SiAs (R3m) was studied in r2SCAN+D4, where its energy of formation equals -0.10 eV per atom. half-Heusler RhHfSb (F-43m) was studied in DFT-r2SCAN, where its energy of formation equals -1.06 eV per atom. ordered CuGa0.5Al0.5Te2 (I-4) was studied in r2SCAN+rVV10, where its energy of formation equals -0.36 eV per atom. Within r2SCAN+rVV10, PtPdIr (P-3m1) is found to have an energy of formation of 0.00 eV per atom. Within DFT-r2SCAN, ordered Mg0.5Cd0.5B12C2 (Imm2) is found to have an energy of formation of -0.10 eV per atom. Within r2SCAN+U, MnCs2O3 (Cmcm) is found to have an energy of formation of -1.75 eV per atom. Within DFT-r2SCAN, BeTcSc2 (Fm-3m) is found to have an energy of formation of -0.13 eV per atom. Sn2In2Mg7Cs4Sb12 (P23) was studied in r2SCAN+rVV10, where its energy of formation equals -0.41 eV per atom. WTiN2 (P-6m2) was studied in DFT-r2SCAN, where its energy of formation equals -1.16 eV per atom. Within DFT-r2SCAN, Tb5Ge3C (P6_3/mcm) is found to have an energy of formation of -0.86 eV per atom. Within r2SCAN+rVV10, Ir15PtBi12Sb5S15 (R3) is found to have an energy of formation of -0.40 eV per atom. Sn7Ga3Dy6 (P-6) was studied in DFT-r2SCAN, where its energy of formation equals -0.70 eV per atom. IrCo3 (Pm-3m) was studied in DFT-r2SCAN, where its energy of formation equals 0.02 eV per atom. Within DFT-r2SCAN, ordered MnGa0.5Al0.5Si (P4mm) is found to have an energy of formation of -0.23 eV per atom. WSn3O6 (P2_1/m) was studied in DFT-HSE06, where its energy of formation equals -1.55 eV per atom. Within r2SCAN+rVV10, Na2LuS2 (P-3m1) is found to have an energy of formation of -1.66 eV per atom.